Computed values

gallium phosphide, Zn–O complex (Zn_Ga–O_P), charge 0, atom: P with 1 Zn at 2.29 Å and 3 Ga at 2.34 to 2.36 Å, 2.3 Å from the defect; HSE06 ΔSCF on r²SCAN geometries (remark: such values missed their lab check, which had only other elements; one k-point can split like atoms by about 0.3 eV); P 2p binding energy shift with respect to the pristine bulk: -0.26 eV
indium phosphide, vacancy–Cd complex (V_P–Cd_In), charge +2, atom: P with 1 Cd at 2.48 Å and 3 In at 2.53 to 2.57 Å, 2.5 Å from the defect; HSE06 ΔSCF on r²SCAN geometries (remark: such values missed their lab check, which had only other elements; one k-point can split like atoms by about 0.3 eV); P 2p binding energy shift with respect to the pristine bulk: 0.23 eV